{"compound": "cubic Ru", "space_group": "#225", "system": "selenium on a ruthenium site at a coherent twin boundary (CTB) on (111)", "method": "r²SCAN", "remark": "this method missed its lab check; the reference site may not be converged", "Δγ per 1% of sites (dilute random solution estimate) [mJ/m²]": 21.8}
{"compound": "alpha-quartz SiO2", "space_group": "#154", "system": "hydrogen-fluorine pair (H(i)–F(O)), charge -1, spin 1/2, about C1 symmetry, nucleus: F with 1 Si at 1.68 Å, part of the defect, 2.79 Å from the atom with the most spin", "method": "PBEsol on HSE06 geometries", "remark": "this charge is never the stable one; in a test radical the isotropic part was over 25% off the all-electron value", "Fermi contact hyperfine constant for ¹⁹F [MHz]": 28.1, "axial component b of the fluorine-19 hyperfine interaction (A∥ = a_iso + 2b) [MHz]": 58.5}
{"compound": "isolated neutral Al–Y diatomic system", "system": "lowest-energy state found, with respect to the isolated atoms", "method": "scalar-relativistic Hartree-Fock", "remark": "not checked against measurements", "two-body interaction energy at 1.1 Å separation [eV]": 76.39, "two-body interaction energy at 1.2 Å separation [eV]": 52.97, "two-body interaction energy at 1.3 Å separation [eV]": 36.17, "two-body interaction energy at 1.4 Å separation [eV]": 24.94, "two-body interaction energy at 1.5 Å separation [eV]": 17.50, "two-body interaction energy at 1.6 Å separation [eV]": 12.55}
{"compound": "Gd-doped rutile TiO2 with 2 Gd replacing Ti and 1 O vacancy per 12 formula units", "system": "lowest in energy of the arrangements tried, cell shape and volume relaxed, space group P1", "method": "r²SCAN+rVV10", "remark": "not checked against measurements; the rutile cell is partly reconstructed; the rutile cell can't hold a distortion that may lower it; 4f levels left out", "calculated VBM–CBM gap [eV]": 2.48}
{"compound": "amorphous 1:2:1 indium-gallium-zinc oxide", "system": "O atom (bonded to 3 Ga at 1.83 to 1.88 Å), pristine structure from quench run 1", "method": "HSE06 on r²SCAN geometries", "remark": "such values missed their lab check; a learned potential made the glass", "¹⁷O quadrupole coupling C_Q (eQV_zz/h) [MHz]": 5.51}
{"compound": "unsupported 4-cation-layer (001) slab cleaved from ferroelectric o-Hf0.5Zr0.5O2 (Pca21)", "system": "adsorbed OH⁻/H⁺ pairs at 1 per 26 Å² (anion on the positive face, cation on the negative), alternately stacked Hf and Zr planes, polar direction parallel to c", "method": "one-shot HSE06 on r²SCAN+rVV10 orbitals and geometries", "remark": "not checked against measurements; sensitive to the arrangement of H; the k-mesh can miss a band edge", "ionization energy at the positive polar face [eV]": 7.19, "IP on the negative side of the polarization [eV]": 7.13, "E_vac − E_CBM at the positive polar face [eV]": 2.19, "electron affinity E_vac − EC on the side with negative bound polarization charge [eV]": 2.13, "calculated VBM–CBM gap (counting any surface states) [eV]": 5.00}
{"compound": "isolated neutral Ca–Lu diatomic system", "system": "lowest-energy state found, with respect to the isolated atoms", "method": "scalar-relativistic PBE0", "remark": "not checked against measurements", "two-body interaction energy at 0.7 Å separation [eV]": 589.3, "two-body interaction energy at 0.8 Å separation [eV]": 354.8, "two-body interaction energy at 0.9 Å separation [eV]": 219.0, "two-body interaction energy at 1 Å separation [eV]": 139.8, "two-body interaction energy at 1.1 Å separation [eV]": 91.49, "two-body interaction energy at 1.2 Å separation [eV]": 61.36}
{"compound": "polar orthorhombic (Pca21) ZrO2 with Ta on 12.5% of the cation sites and N on 6.25% of the anion sites", "system": "stress-free, one quasi-random Zr28Ta4O60N4 cell, lowest unconstrained path found for polarization reversal in 32 formula units", "method": "r²SCAN+rVV10", "remark": "not checked against measurements", "ferroelectric switching barrier [meV per formula unit]": 41.3}
{"compound": "surface step SiH3OC(CF3)(CHC(CF3)(O))* → SiH2OC(CF3)(CHC(CF3)(O))* + H* on the Ir(111) surface", "method": "RPBE//rev-vdW-DF2", "remark": "the path may rise further; it probably has a faster way to split; only an estimate, as no saddle converged; the reactant is unbound in this method, so this means little", "transition-state energy relative to the adsorbed reactant [eV]": 0.36}
{"compound": "HCHO adsorbed on Si-terminated PtSi(011) (axes b < a < c)", "method": "detailed balance with unit sticking on r²SCAN+rVV10//rev-vdW-DF2", "remark": "the same calculation in rev-vdW-DF2 missed its lab check on binding energies", "lg(k_des/s⁻¹) at T = 200 °C": -6.7, "lg(k_des/s⁻¹) at T = 300 °C": -2.5, "lg(k_des/s⁻¹) at T = 400 °C": 0.4}
{"compound": "hexagonal HfBe5", "space_group": "#191", "method": "r²SCAN", "length of lattice vector a [angstrom]": 4.519, "c [angstrom]": 3.435, "experiment": "a = 4.534, c = 3.471 Å (CaZn5 type, X-ray diffraction)"}
{"compound": "Ce:HfO2 (monoclinic P21/c, 12.5% cation substitution, adjacent cation planes ⊥ polar-phase a axis filled in sequence)", "system": "no applied stress or strain, modeled with a Hf28Ce4O64 cell", "method": "r²SCAN+rVV10", "remark": "not checked against measurements", "bulk modulus K (VRH) [GPa]": 168, "arithmetic mean of the Voigt and Reuss shear moduli [GPa]": 94}
{"compound": "bare Cu(111) surface", "system": "Cl atom (in Cl3Hf; bonded to Hf; one of 3 alike) of the adsorbed product of the step HfCl4 → HfCl3* + Cl*, surface coverage 1.14 nm⁻²", "method": "r²SCAN ΔSCF on r²SCAN+rVV10 geometries", "remark": "its lab check passed, but had no case like this; the product may have lower forms", "Cl 2p3/2 binding energy (referenced to the Fermi level, calibrated to one measured line) [eV]": 198.88}
{"compound": "ZnO (P63mc) with Br on 2.78% of the O sites (1.2×10²¹ cm⁻³)", "system": "periodic array of neutral dopants, at the undoped r2SCAN lattice", "method": "r²SCAN", "remark": "the same calculation in HSE06 missed its lab check", "relative change in optical effective mass due to spin-orbit coupling for the undoped host with rigid bands at the same electron density [%]": 0.0}
{"compound": "pseudomorphic Re/W(110)", "method": "rev-vdW-DF2", "remark": "the same calculation in r2SCAN+rVV10 missed its lab check on wetting", "energy change per atom on transferring metal from its unstrained bulk to monolayer 1 (negative when it wets) [eV]": 0.04, "formation energy per atom of monolayer 2 relative to the unstrained bulk metal [eV]": 0.21, "formation energy per atom of monolayer 3 relative to the unstrained bulk metal [eV]": 0.22, "Δγ for the first monolayer, bulk-metal reference [J/m^2]": 0.09, "−E_ads per atom for the first monolayer, relative to free atoms (positive = bound) [eV]": 8.04, "first-monolayer subsurface energy relative to the surface overlayer, per atom (negative if burial is favoured) [eV]": 0.26}
{"compound": "AlCpCl2 adsorbed on Al/Sc-terminated Al3Sc(111)", "method": "r²SCAN+rVV10//rev-vdW-DF2", "remark": "the same calculation in rev-vdW-DF2 missed its lab check on binding energies; some starts fell apart, so it may be short-lived", "harmonic free energy of adsorption at 10 Pa and 200 °C [eV]": -0.58, "harmonic free energy of adsorption at 10 Pa and 300 °C [eV]": -0.32, "harmonic free energy of adsorption at 10 Pa and 400 °C [eV]": -0.06}
{"compound": "one Ag atom on free-standing monolayer 1H-WS2 with two neighbouring S vacancies in the upper face", "system": "where it lands from below", "method": "r²SCAN+rVV10", "remark": "this method missed its lab check", "z − z_mid, with z_mid the mid-plane of the sheet [angstrom]": -3.49}
{"compound": "Mo(110)-(2×1)-O (θ = 1/2, 3-fold hollow sites)", "system": "C atom (bonded to 2 O and C) of intact adsorbed EtCOOH, surface coverage 0.89 nm⁻²", "method": "r²SCAN on r²SCAN+rVV10 geometries", "atoms-in-molecules (AIM) charge on C in the ground state [e]": 1.51, "Bader charge of C with the core hole (hole charge included) [e]": 0.32, "change in adsorbate Bader electron population from the ground state to the core-hole state (overestimates electron transfer)": 1.03}
{"compound": "GaN (P63mc) with Te on 1.39% of the N sites (6.1×10²⁰ cm⁻³)", "system": "periodic array of neutral dopants, at the undoped r2SCAN lattice, no spin-orbit coupling", "method": "TASK on r²SCAN geometries", "remark": "the same calculation in HSE06 missed its lab check", "EF − E_VBM [eV]": 3.835, "increase in the optical absorption threshold energy [eV]": 0.980, "electron optical effective mass [m0]": 0.367, "intraband plasma frequency [eV]": 1.51}
{"compound": "product complex of the gas-phase protolysis Ru(EtCp)(dmpd) + N2H4 → Ru(NH2NH)(EtCp) + Hdmpd", "system": "singlet; Hdmpd: 2,4-dimethyl-1,3-pentadiene, dmpd: 2,4-dimethylpentadienyl", "method": "ωB97X-D3(BJ)", "S − S(separated reactants) at 298 K and 1 bar [J/(mol K)]": -174.7, "sum of Hirshfeld atomic charges Σq over the fragment from reactant 1 [e]": -0.01}
{"compound": "Si-I", "system": "nitrogen interstitial defect, μ_tot(q = +1) = 0 μB, μ_tot(q = 0) = 1 μB", "method": "HISS", "remark": "such values missed their lab check", "Franck–Condon relaxation energy in charge state +1 after a vertical transition from charge state 0 [eV]": 0.19, "Huang–Rhys factor S for relaxation in charge state +1 from the geometry of charge state 0": 8.1, "ħΩ (charge +1, +1/0 configuration coordinate) [meV]": 23, "Franck–Condon relaxation energy in charge state 0 after a vertical transition from charge state +1 [eV]": 0.10, "Huang–Rhys factor S for relaxation in charge state 0 from the geometry of charge state +1": 4.3, "ħΩ (charge 0, +1/0 configuration coordinate) [meV]": 24}
{"compound": "In2O3 (Ia-3) at a substitutional Y doping level of 1.9×10²¹/cm³ (6.25% of In positions)", "system": "r2SCAN cell dimensions of the dopant-free crystal, periodic neutral dopants on 6-coordinate sites with O ligands, local point group 2, spin-orbit effects excluded", "method": "LAK on r²SCAN geometries", "remark": "not checked against measurements; another form is close in energy, and other methods may prefer it", "energy of the lowest VBM-derived level in the doped crystal relative to the undoped VBM [eV]": -0.102, "spectral weight (SW) of the lowest of the levels split from the top of the valence band [%]": 17, "doping-induced shift of the second-lowest sublevel of the split valence band edge [eV]": -0.015, "SW of the 2nd-lowest VBM sublevel [%]": 76}
{"compound": "cleavage of the MoI3–I bond in gas-phase MoI4", "method": "ωB97M-V//ωB97X-D3(BJ)", "remark": "not checked against measurements", "bond dissociation energy at 0 K [eV]": 2.02}
{"compound": "monolayer penta-PdSe2 (free-standing) containing Ru_Pd", "method": "rev-vdW-DF2", "remark": "such values missed their lab check", "trap level Et − Ev (+/0) [eV]": -0.27, "trap depth Ec − Et (+/0) [eV]": 1.66, "(+1/0) charge transition level relative to the vacuum level [eV]": -5.87, "trap level Et − Ev (0/-) [eV]": 0.96, "trap depth Ec − Et (0/-) [eV]": 0.43, "(0/-1) charge transition level relative to the vacuum level [eV]": -4.64}
{"compound": "H-covered GaN(0001) surface", "system": "reaction SiH2(g) + H* → SiH3* (insertion in a surface bond) at a surface Ga atom, three out of four top-layer atoms carry H, 1.05 nm² simulation cell", "method": "RPBE//r²SCAN+rVV10", "remark": "not checked against measurements; a structure isn't fully relaxed", "adsorption energy before reaction (negative if bound) [eV]": -1.23, "product energy referenced to the separated reactants [eV]": -2.26}
{"compound": "gaseous AsN", "system": "name: arsenic mononitride", "method": "binary-encounter-Bethe (BEB) theory on Hartree-Fock orbitals with an ωB97M-V threshold", "remark": "not checked against measurements", "electron-impact ionisation rate coefficient for Maxwellian electrons at kT = 2 eV [m³/s]": 1.3e-16, "electron-impact ionisation rate coefficient for Maxwellian electrons at kT = 3 eV [m³/s]": 1.2e-15, "electron-impact ionisation rate coefficient for Maxwellian electrons at kT = 5 eV [m³/s]": 8e-15, "electron-impact ionisation rate coefficient for Maxwellian electrons at kT = 10 eV [m³/s]": 4e-14}
{"compound": "B20 PtAl", "system": "geometry optimized at the r²SCAN level", "method": "r²SCAN", "ballistic conductance per unit area across the (001) plane [×10¹⁵ S/m²]": 0.203, "ballistic conductance per unit area across the (110) plane [×10¹⁵ S/m²]": 0.198, "ballistic conductance per unit area across the (111) plane [×10¹⁵ S/m²]": 0.203}
{"compound": "monoclinic HfO2", "space_group": "#14", "system": "carbon at the hafnium position, charge state 0, optimized geometry with off-center C, similar to an interstitial-vacancy complex", "method": "r²SCAN", "C–O distance (7th nearest O among the neighbors of C and of its original site) [angstrom]": 3.27, "radial force constant for the 7th shortest C–O contact (counting O atoms neighbouring C or its unrelaxed site) [eV/Å²]": -0.6, "C–O distance (8th nearest O among the neighbors of C and of its original site) [angstrom]": 3.30, "radial force constant for the 8th shortest C–O contact (counting O atoms neighbouring C or its unrelaxed site) [eV/Å²]": -0.6}
{"compound": "low-density amorphous InGaZnO4 (5.24 g/cm³)", "system": "Zn atom (bonded to 4 O; 3.60 Å from the defect) at interstitial H (charge +1; as a hydroxyl; nearest metals Ga at 2.4 Å, Zn at 2.4 Å, In at 3.1 Å, Ga at 3.3 Å and Ga at 3.3 Å)", "method": "HSE06 on r²SCAN geometries", "remark": "such values missed their lab check; a learned potential made the glass; the sign means little, as η is near 1", "⁶⁷Zn quadrupole coupling constant (C_Q) [MHz]": -23.2}
{"compound": "near-interfacial V_O defect containing 2 added F atoms, a-HfO2 on a-In3GaZn2O8", "system": "depth in a-In3GaZn2O8 = 2.9 Å, relative to interface 1", "method": "HSE06", "remark": "one site in one model; includes a wider rearrangement of the stack; a lower structure may be missing; not checked against measurements", "reaction energy of passivation with F2 as the atomic reservoir, EF at midgap of amorphous In3GaZn2O8 (negative if exothermic) [eV]": -4.94, "E_pass for passivation with 2 HF molecules and H2 evolution, negative if exothermic, EF = midgap of amorphous In3GaZn2O8 [eV]": 0.87}
{"compound": "an isolated pair of neutral F and In atoms", "system": "lowest electronic state found, relative to the separate atoms", "method": "scalar-relativistic LDA", "remark": "not checked against measurements", "two-body interaction energy at 1.1 Å separation [eV]": 40.17, "two-body interaction energy at 1.2 Å separation [eV]": 21.74, "two-body interaction energy at 1.3 Å separation [eV]": 10.08, "two-body interaction energy at 1.4 Å separation [eV]": 2.870, "two-body interaction energy at 1.5 Å separation [eV]": -1.493, "two-body interaction energy at 1.6 Å separation [eV]": -4.060}
{"compound": "yttrium-doped tetragonal Hf0.5Zr0.5O2 (space group P42/nmc) with Y on 6.25% of its cation sites and compensating vacancies on 1.56% of its O sites", "system": "-3% biaxial strain relative to the polar phase's (001) plane, lowest-energy orientation for this phase, one Hf15Zr15Y2O63 SQS cell", "method": "r²SCAN+rVV10", "average QTAIM atomic charge of Y [e]": 2.25, "average QTAIM atomic charge of Hf [e]": 2.73, "average QTAIM atomic charge of Zr [e]": 2.69, "average QTAIM atomic charge of O [e]": -1.36}